Computed values

According to HSE06 on r²SCAN geometries, a Zn atom (bonded to 5 O; 3.59 Å from the defect) at interstitial H (charge -1; as H on metal; nearest metals Zn at 1.7 Å, In at 1.9 Å, In at 2.7 Å, In at 3.1 Å and In at 3.2 Å) in amorphous In-Zn-O with In:Zn = 2:1 (remark: such values missed their lab check; a learned potential made the glass; usually not the lowest form at this charge) has a ⁶⁷Zn quadrupole coupling constant (C_Q) of 12.4 MHz.

According to r2SCAN meta-GGA, a Zn atom (bonded to 4 O; 3.07 Å from the defect) at an O vacancy holding one H (charge -1; as H on metal; the missing O was bonded to 1 In and 3 Zn; nearest metals Zn at 1.5 Å, Zn at 1.9 Å, In at 2.2 Å, Zn at 2.7 Å and Zn at 2.9 Å) in amorphous In-Zn-O with In:Zn = 1:3 (remark: such values missed their lab check; a learned potential made the glass; it may ionize in a larger cell; metals trap two of the electrons, and in HSE06 such forms are almost never as stable as charge +1) has a ⁶⁷Zn quadrupole coupling constant (C_Q) of 16.6 MHz and a quadrupole asymmetry parameter η of 0.34.

At the r2SCAN meta-GGA level, a Zn atom (bonded to 5 O; 3.17 Å from the defect) at an O vacancy (charge +2; the missing O was bonded to 2 Ga and 1 Zn; nearest metals Zn at 2.6 Å, Ga at 2.9 Å, Ga at 3.0 Å, Zn at 3.1 Å and Zn at 3.2 Å) in amorphous In-Ga-Zn oxide (In:Ga:Zn = 1:1:2) (remark: such values missed their lab check; a learned potential made the glass; includes a lasting rearrangement of the glass) shows a ⁶⁷Zn quadrupole coupling constant (C_Q) of -27.7 MHz and a quadrupole asymmetry parameter η of 0.89.

According to r2SCAN meta-GGA, a Zn atom (bonded to 5 O and 1 H; to 5 O without the defect; 1.86 Å from the defect) at interstitial H (charge -1; as H on metal; nearest metals Zn at 1.6 Å, Zn at 1.9 Å, In at 2.0 Å, Zn at 2.2 Å and In at 3.4 Å) in amorphous In-Ga-Zn oxide (In:Ga:Zn = 5:1:6) (remark: such values missed their lab check; a learned potential made the glass; usually not the lowest form at this charge) has a ⁶⁷Zn quadrupole coupling constant (C_Q) of 13.4 MHz and a quadrupole asymmetry parameter η of 0.09.

At the HSE06 on r²SCAN geometries level, a Zn atom (neighbours O at 1.93, 1.95, 2.11 and 2.16 Å; nearest metal Ga at 2.98 Å; 3.5 Å from the defect) at an O vacancy (charge +2; the missing O was bonded to 1 In and 2 Ga; nearest metals Ga at 2.0 Å, In at 2.1 Å, In at 2.8 Å, Ga at 3.0 Å and Ga at 3.1 Å) in melt-quenched amorphous InGaZnO₄ (quench rate 270 K/ps) (remark: such values missed their lab check; a learned potential made the glass; the sign means little, as η is near 1) shows a ⁶⁷Zn quadrupole coupling constant (C_Q) of -18.8 MHz and a quadrupole asymmetry parameter η of 0.88.

At the LAK on r²SCAN geometries level, a Zn atom (bonded to 4 O; 3.56 Å from the defect) at an O vacancy (charge +2; the missing O was bonded to 4 In; nearest metals In at 1.8 Å, In at 2.4 Å, In at 2.9 Å, In at 3.0 Å and Zn at 3.2 Å) in amorphous In-Zn oxide (In:Zn = 5:1) (remark: such values missed their lab check; a learned potential made the glass) shows a ⁶⁷Zn quadrupole coupling constant (C_Q) of 13.0 MHz.

According to r2SCAN meta-GGA, a Zn atom (bonded to 5 O; 3.62 Å from the defect) at an O vacancy with one H 3.5 Å away (charge -1; as H on metal; the missing O was bonded to 1 In and 2 Ga; the metals nearest to the vacant site are In at 1.5 Å, Ga at 1.7 Å, In at 2.6 Å, Ga at 2.9 Å and Ga at 3.2 Å) in non-crystalline In–Ga–Zn oxide with [In]:[Ga]:[Zn] = 1:2:1 (remark: such values missed their lab check; a learned potential made the glass; metals trap two of the electrons, and in HSE06 such forms are almost never as stable as charge +1) has a ⁶⁷Zn quadrupole coupling constant (C_Q) of 11.6 MHz and a quadrupole asymmetry parameter η of 0.62.

According to LAK on r²SCAN geometries, a Zn atom (bonded to 4 O; 3.77 Å from the defect) at interstitial H (charge +1; as a hydroxyl; nearest metals Zn at 2.4 Å, Zn at 2.5 Å, Zn at 2.5 Å, In at 2.6 Å and In at 3.0 Å) in non-crystalline In–Ga–Zn oxide with [In]:[Ga]:[Zn] = 2:1:2 (remark: such values missed their lab check; a learned potential made the glass; includes a lasting rearrangement of the glass) has a ⁶⁷Zn quadrupole coupling constant (C_Q) of 21.2 MHz.

According to HSE06 on r²SCAN geometries, a Zn atom (bonded to 4 O; 2.73 Å from the defect) at interstitial H (charge +1; as a hydroxyl; nearest metals Zn at 2.4 Å, Zn at 2.4 Å, Zn at 2.5 Å, Zn at 2.5 Å and Zn at 2.7 Å) in amorphous Ga-Zn-O with Ga:Zn = 1:5 (remark: such values missed their lab check; a learned potential made the glass) has a ⁶⁷Zn quadrupole coupling constant (C_Q) of 25.2 MHz.

According to HSE06 on r²SCAN geometries, a Zn atom (bonded to 4 O; 3.60 Å from the defect) at an O vacancy (charge 0; the missing O was bonded to 2 Ga and 1 Zn; nearest metals Ga at 1.0 Å, Ga at 2.0 Å, Zn at 2.4 Å, Zn at 3.1 Å and Zn at 3.6 Å) in non-crystalline In–Ga–Zn oxide with [In]:[Ga]:[Zn] = 1:3:6 (remark: such values missed their lab check; a learned potential made the glass; the sign means little, as η is near 1) has a ⁶⁷Zn quadrupole coupling constant (C_Q) of 16.8 MHz.

At the r2SCAN meta-GGA level, a Zn atom (bonded to 4 O; 3.11 Å from the defect) at an O vacancy holding one H (charge +1; as H on metal; the missing O was bonded to 4 Zn; nearest metals Zn at 1.9 Å, Zn at 2.0 Å, Zn at 2.1 Å, Zn at 3.1 Å and Zn at 3.1 Å) in amorphous In-Zn-O with In:Zn = 1:5 (remark: such values missed their lab check; a learned potential made the glass) shows a ⁶⁷Zn quadrupole coupling constant (C_Q) of -8.3 MHz and a quadrupole asymmetry parameter η of 0.85.

According to HSE06 on r²SCAN geometries, a Zn atom (bonded to 4 O; 3.34 Å from the defect) at an O vacancy (charge +2; the missing O was bonded to 2 In and 2 Zn; nearest metals Zn at 2.2 Å, In at 2.5 Å, Zn at 2.6 Å, In at 2.6 Å and Zn at 3.3 Å) in amorphous In-Zn-O with In:Zn = 1:2 (remark: such values missed their lab check; a learned potential made the glass) has a ⁶⁷Zn quadrupole coupling constant (C_Q) of 23.2 MHz.

According to HSE06 on r²SCAN geometries, a Zn atom (with a share of the trapped electrons; neighbours O at 1.98, 2.01 and 2.09 Å; nearest metal Ga at 2.46 Å; 1.54 Å from the defect) at an O vacancy (charge 0; the missing O was bonded to 1 Ga and 2 Zn; nearest metals Ga at 1.5 Å, Zn at 1.5 Å, Zn at 1.9 Å, Ga at 3.0 Å and Zn at 3.3 Å) in amorphous Ga-Zn-O with Ga:Zn = 1:2 (remark: such values missed their lab check; a learned potential made the glass) has a ⁶⁷Zn quadrupole coupling constant (C_Q) of 21.3 MHz and a quadrupole asymmetry parameter η of 0.59.

According to LAK on r²SCAN geometries, a Zn atom (bonded to 4 O; 3.73 Å from the defect) at interstitial H (charge -1; as H on metal; nearest metals Ga at 1.6 Å, Zn at 1.8 Å, Zn at 3.0 Å, Ga at 3.4 Å and Ga at 3.4 Å) in amorphous Ga-Zn-O with Ga:Zn = 2:1 (remark: such values missed their lab check; a learned potential made the glass; usually not the lowest form at this charge) has a ⁶⁷Zn quadrupole coupling constant (C_Q) of 15.5 MHz.

According to r2SCAN meta-GGA, a Zn atom (bonded to 4 O; to 5 O without the defect; 2.75 Å from the defect) at an O vacancy (charge +2; the missing O was bonded to 1 Ga and 3 Zn; nearest metals Ga at 2.1 Å, Zn at 2.7 Å, Zn at 2.8 Å, Zn at 2.9 Å and Ga at 3.2 Å) in amorphous Ga-Zn oxide (Ga:Zn = 1:1) (remark: such values missed their lab check; a learned potential made the glass; includes a lasting rearrangement of the glass) has a ⁶⁷Zn quadrupole coupling constant (C_Q) of 15.1 MHz and a quadrupole asymmetry parameter η of 0.57.

At the r2SCAN meta-GGA level, a Zn atom (bonded to 4 O; 3.72 Å from the defect) at an O vacancy holding two H (charge +2; as one H on metal and a hydroxyl; the missing O was bonded to 3 Ga; nearest metals Ga at 1.8 Å, Ga at 2.0 Å, Ga at 2.2 Å, Ga at 3.1 Å and Zn at 3.6 Å) in amorphous Ga-Zn-O with Ga:Zn = 5:1 (remark: such values missed their lab check; a learned potential made the glass) shows a ⁶⁷Zn quadrupole coupling constant (C_Q) of 34.5 MHz and a quadrupole asymmetry parameter η of 0.26.

According to r²SCAN with semicore states, a Zn atom (bonded to 4 O at 1.94 to 2.12 Å) in amorphous In-Ga-Zn oxide (In:Ga:Zn = 2:3:1) (defect-free, quenched sample 3) (remark: such values missed their lab check; a learned potential made the glass) has a ⁶⁷Zn quadrupole coupling constant (C_Q) of 22.8 MHz.

At the HSE06 on r²SCAN geometries level, a Zn atom (bonded to 4 O; 3.43 Å from the defect) at an O vacancy holding one H (charge -1; as H on metal; the missing O was bonded to 1 In, 1 Ga and 1 Zn; nearest metals Zn at 1.5 Å, Ga at 1.8 Å, In at 2.0 Å, Ga at 2.7 Å and Zn at 3.5 Å) in non-crystalline In–Ga–Zn oxide with [In]:[Ga]:[Zn] = 2:1:1 (remark: such values missed their lab check; a learned potential made the glass; the structure isn't a minimum in HSE06; it may ionize in a larger cell; metals trap two of the electrons, and in HSE06 such forms are almost never as stable as charge +1) shows a ⁶⁷Zn quadrupole coupling constant (C_Q) of -22.7 MHz.

At the HSE06 on r²SCAN geometries level, a Zn atom (bonded to 4 O; to 5 O without the defect; 2.57 Å from the defect) at an O vacancy (charge +2; the missing O was bonded to 1 In and 3 Zn; nearest metals Zn at 1.9 Å, Zn at 2.1 Å, In at 2.5 Å, Zn at 2.6 Å and Zn at 3.1 Å) in non-crystalline In–Ga–Zn oxide with [In]:[Ga]:[Zn] = 2:1:3 (remark: such values missed their lab check; a learned potential made the glass) shows a ⁶⁷Zn quadrupole coupling constant (C_Q) of 18.8 MHz.

At the r2SCAN meta-GGA level, a Zn atom (bonded to 4 O and 1 H; to 4 O without the defect; 2.08 Å from the defect) at interstitial H (charge -1; as H on metal; nearest metals In at 1.8 Å, Zn at 2.1 Å, Ga at 2.7 Å, Zn at 3.1 Å and Ga at 3.5 Å) in non-crystalline In–Ga–Zn oxide with [In]:[Ga]:[Zn] = 3:2:1 (remark: such values missed their lab check; a learned potential made the glass; usually not the lowest form at this charge) shows a ⁶⁷Zn quadrupole coupling constant (C_Q) of 23.5 MHz and a quadrupole asymmetry parameter η of 0.52.

According to r2SCAN meta-GGA, a Zn atom (bonded to 5 O; to 4 O without the defect; 3.35 Å from the defect) at interstitial H (charge -1; as a hydroxyl; nearest metals Zn at 2.4 Å, In at 2.7 Å, In at 3.1 Å, Ga at 3.1 Å and Ga at 3.2 Å) in non-crystalline In–Ga–Zn oxide with [In]:[Ga]:[Zn] = 4:1:1 (remark: such values missed their lab check; a learned potential made the glass; it may ionize in a larger cell; metals trap two of the electrons, and in HSE06 such forms are almost never as stable as charge +1; includes a lasting rearrangement of the glass) has a ⁶⁷Zn quadrupole coupling constant (C_Q) of 15.9 MHz and a quadrupole asymmetry parameter η of 0.41.

At the LAK on r²SCAN geometries level, a Zn atom (bonded to 4 O at 1.93 to 2.09 Å) (the higher in coupling of 2 such) in non-crystalline In–Ga–Zn oxide with [In]:[Ga]:[Zn] = 1:1:4 (quenched sample no. 6, free of defects) (remark: such values missed their lab check; a learned potential made the glass) shows a ⁶⁷Zn quadrupole coupling constant (C_Q) of 16.5 MHz.

According to r2SCAN meta-GGA, a Zn atom (bonded to 4 O; 2.48 Å from the defect) at an O vacancy holding two H (charge +2; as one H on metal and a hydroxyl; the missing O was bonded to 4 In; nearest metals In at 2.1 Å, In at 2.3 Å, In at 2.3 Å, In at 2.6 Å and Ga at 3.5 Å) in amorphous In-Ga-Zn oxide (In:Ga:Zn = 3:1:2) (remark: such values missed their lab check; a learned potential made the glass) has a ⁶⁷Zn quadrupole coupling constant (C_Q) of -21.0 MHz and a quadrupole asymmetry parameter η of 0.36.

At the LAK on r²SCAN geometries level, a Zn atom (bonded to 4 O; 2.27 Å from the defect) at an O vacancy holding two H (charge +2; as one H on metal and a hydroxyl; the missing O was bonded to 2 In, 1 Ga and 1 Zn; nearest metals In at 2.2 Å, Zn at 2.2 Å, In at 2.3 Å, Ga at 2.3 Å and In at 3.4 Å) in non-crystalline In–Ga–Zn oxide with [In]:[Ga]:[Zn] = 5:1:3 (remark: such values missed their lab check; a learned potential made the glass) shows a ⁶⁷Zn quadrupole coupling constant (C_Q) of -22.4 MHz.